Calculated properties

r²SCAN+rVV10 run on monoclinic rubidium silver selenide RbAgSe3 [C2/c, No. 15] finished: V_zz(Rb) = 2.28 ×10²¹ V/m², Rb-site field-gradient asymmetry parameter = 0.10, Rb NQCC (absolute value) = 7.34 MHz, position of the highest-frequency peak in the rubidium NQR spectrum = 3.68 MHz, V_zz(Ag) = -18.2 ×10²¹ V/m², Ag-site field-gradient asymmetry parameter = 0.03
r²SCAN+rVV10 run on orthorhombic La2InBi5 intermetallic [Cmmm, No. 65] finished: V_zz(La) = -2.09 ×10²¹ V/m², La-site field-gradient asymmetry parameter = 0.12, La NQCC (absolute value) = 10.4 MHz, position of the highest-frequency peak in the lanthanum NQR spectrum = 2.23 MHz, V_zz(In) = 4.39 ×10²¹ V/m², In-site field-gradient asymmetry parameter = 0.67
r²SCAN+U run on MnTiO3 [R3c] finished: V_zz(Mn) = 3.27 ×10²¹ V/m², Mn-site field-gradient asymmetry parameter = 0.00, Mn NQCC (absolute value) = 26.1 MHz, position of the highest-frequency peak in the manganese NQR spectrum = 7.83 MHz, V_zz(Ti) = 2.02 ×10²¹ V/m², Ti-site field-gradient asymmetry parameter = 0.00
r²SCAN+rVV10 run on orthorhombic rubidium cerium selenide RbCe2Se6 [Immm, No. 71] finished: V_zz(Rb) = -1.09 ×10²¹ V/m², Rb-site field-gradient asymmetry parameter = 0.20, Rb NQCC (absolute value) = 3.50 MHz, position of the highest-frequency peak in the rubidium NQR spectrum = 1.76 MHz
DFT (r2SCAN) run on tetragonal YPt6In intermetallic [P4/mmm, No. 123] finished: V_zz(Y) = -0.03 ×10²¹ V/m², V_zz(In) = -0.72 ×10²¹ V/m², In-site field-gradient asymmetry parameter = 0.00, In NQCC (absolute value) = 13.5 MHz, position of the highest-frequency peak in the indium NQR spectrum = 2.24 MHz
r²SCAN+rVV10 run on triclinic Br8 Cs1 H2 Pu1 [P-1, No. 2] finished: V_zz(Cs) = 1.39 ×10²¹ V/m², Cs-site field-gradient asymmetry parameter = 0.92, Cs NQCC (absolute value) = 0.115 MHz, position of the highest-frequency peak in the cesium NQR spectrum = 0.022 MHz, V_zz(H) = 1.74 ×10²¹ V/m², H-site field-gradient asymmetry parameter = 0.01
DFT (r2SCAN) run on orthorhombic calcium copper arsenide Ca2Cu2As3 [Cmcm, No. 63] finished: V_zz(Cu) = -2.73 ×10²¹ V/m², Cu-site field-gradient asymmetry parameter = 0.77, Cu NQCC (absolute value) = 14.5 MHz, position of the highest-frequency peak in the copper NQR spectrum = 7.94 MHz
DFT (r2SCAN) run on monoclinic barium platinum tin antimonide Ba2Pt6SnSb [C2/m, No. 12] finished: V_zz(Sb) = 6.72 ×10²¹ V/m², Sb-site field-gradient asymmetry parameter = 0.23, Sb NQCC (absolute value) = 88.2 MHz, position of the highest-frequency peak in the antimony NQR spectrum = 26.2 MHz